Q: What does LDA give for ordered LaSe0.75S0.25 in Pm-3m?
A: The shear modulus (Hill average) is 35.03 GPa, the Young's modulus (Hill average) is 92.58 GPa, the elastic constant C11 is 213.4 GPa, the elastic constant C12 is 22.83 GPa, the elastic constant C44 is 15.17 GPa and the Poisson's ratio (Hill average) is 0.321.

Task: estimate the MACE-MPA-0 (machine-learned potential) result for the barium palladium oxide BaPdO3 in P63mc.
Answer: shear modulus (Hill average) 28.34 GPa, Young's modulus (Hill average) 73.76 GPa, elastic constant C11 105.1 GPa, elastic constant C12 40.29 GPa, elastic constant C13 27.93 GPa and elastic constant C33 160.2 GPa

Q: What does MACE-MPA-0 (machine-learned potential) give for Ge2HfO8Zr in I-4m2?
A: The shear modulus (Hill average) is 76.74 GPa, the Young's modulus (Hill average) is 203.4 GPa, the highest zone-centre vibration of the computed cell is 850.5 cm⁻¹, the energy of mixing from ZrGeO4 and HfGeO4 in the I41/amd structure is 0.108 meV/atom, the Poisson's ratio (Hill average) is 0.325 and the longitudinal speed of sound in a polycrystal is 6.889 km/s.

Task: estimate the PET-OMAD-S (machine-learned potential) result for the rhodium germanide RhGe2 in Fm-3m.
Answer: shear modulus (Hill average) 19.99 GPa, Young's modulus (Hill average) 57.13 GPa, elastic constant C11 166.0 GPa, elastic constant C12 117.9 GPa, elastic constant C44 17.67 GPa and Poisson's ratio (Hill average) 0.429

Q: What does PET-OMat-S (machine-learned potential) give for the magnesium yttrium platinum germanide MgYPtGe2 in I-4m2?
A: The shear modulus (Hill average) is 41.79 GPa, the Young's modulus (Hill average) is 109.5 GPa, the elastic constant C11 is 144.6 GPa, the elastic constant C12 is 62.94 GPa, the elastic constant C13 is 74.05 GPa and the elastic constant C33 is 154.2 GPa.

Q: What does SevenNet-0 (machine-learned potential) give for intermetallic CeAg2Ga in Fm-3m?
A: The shear modulus (Hill average) is 8.00 GPa, the Young's modulus (Hill average) is 23.19 GPa, the elastic constant C11 is 76.93 GPa, the elastic constant C12 is 76.31 GPa, the elastic constant C44 is 25.17 GPa and the Poisson's ratio (Hill average) is 0.450.

Q: What does PBEsol give for KNaMg2As2 in P4mm?
A: The shear modulus (Hill average) is 16.52 GPa, the Young's modulus (Hill average) is 42.17 GPa, the elastic constant C11 is 73.86 GPa, the elastic constant C12 is 7.94 GPa and the elastic constant C13 is 19.36 GPa.

Q: What does PBEsol give for Sr2AuP in R3m?
A: The shear modulus (Hill average) is 16.81 GPa, the Young's modulus (Hill average) is 43.37 GPa, the energy relative to the Fm-3m structure is 83.29 meV/atom, the Poisson's ratio (Hill average) is 0.290 and the longitudinal speed of sound in a polycrystal is 3.221 km/s.

Q: What does SevenNet-l3i5 (machine-learned potential) give for Al5Bi3Se3 in Pmm2?
A: The shear modulus (Hill average) is 10.77 GPa, the Young's modulus (Hill average) is 28.48 GPa, the highest zone-centre vibration of the computed cell is 381.0 cm⁻¹, the Poisson's ratio (Hill average) is 0.322, the longitudinal speed of sound in a polycrystal is 2.911 km/s and the transverse speed of sound in a polycrystal is 1.491 km/s.

Task: estimate the PBEsol result for RbCsPtF6 in P312.
Answer: shear modulus (Hill average) 3.41 GPa, Young's modulus (Hill average) 9.42 GPa, elastic constant C11 28.03 GPa, elastic constant C12 22.27 GPa and elastic constant C13 6.70 GPa

Task: estimate the MACE-MPA-0 (machine-learned potential) result for Ta2Nb4C3N3 in P3m1.
Answer: shear modulus (Hill average) 146.4 GPa, Young's modulus (Hill average) 381.2 GPa, elastic constant C11 558.9 GPa, elastic constant C12 226.4 GPa, elastic constant C13 218.6 GPa and elastic constant C33 454.2 GPa

Task: estimate the SevenNet-0 (machine-learned potential) result for the yttrium scandium boride YScB4 in Immm.
Answer: shear modulus (Hill average) 99.13 GPa, Young's modulus (Hill average) 249.7 GPa, Poisson's ratio (Hill average) 0.259, longitudinal speed of sound in a polycrystal 8.321 km/s, transverse speed of sound in a polycrystal 4.743 km/s and elastic Debye temperature 703.1 K